{"formula": "α-quartz SiO2", "sg": "P3221", "case": "N on O's site next to P on Si's site, charge -1, spin 1/2, about C1 symmetry, nucleus: O with 1 Si at 1.60 Å and 1 P at 1.71 Å, 1.71 Å from the atom with the most spin", "xc": "r2SCAN on HSE06 geometries", "remark": "this charge is never the stable one", "¹⁷O C_Q [MHz]": -5.39, "net spin within the atom's Voronoi cell [electrons]": 0.176}
{"formula": "monoclinic HfO2", "sg": "P2_1/c, No. 14", "case": "point defect Fe_Hf, charge +1, spin 5/2, about C1 symmetry, nucleus: O with 3 Hf at 2.04 to 2.17 Å, 4.01 Å from the atom with the most spin", "xc": "r2SCAN on HSE06 geometries", "¹⁷O C_Q [MHz]": 1.22, "net spin within the atom's Voronoi cell [electrons]": 0.060}
{"formula": "alpha-Al2O3", "sg": "R-3c, No. 167", "case": "point defect C_O, charge 0, spin 1, about C2 symmetry, nucleus: O with 4 Al at 1.85 to 1.98 Å, 2.8 Å from the atom with the most spin, mean of 2 alike", "xc": "r2SCAN on HSE06 geometries", "¹⁷O C_Q [MHz]": 2.24, "net spin within the atom's Voronoi cell [electrons]": 0.035}
{"formula": "ZnGaInO4", "sg": "P2/m, No. 10", "case": "(Sn_Ga + V_Ga) complex, Ga and Zn ordered in rows, charge -1, spin 1/2, about C1 symmetry, nucleus: O with 1 Ga at 1.88 Å and 1 Zn at 1.99 Å, with the most spin", "xc": "r2SCAN on HSE06 geometries", "remark": "this charge is never the stable one", "¹⁷O C_Q [MHz]": -10.5, "net spin within the atom's Voronoi cell [electrons]": 0.669}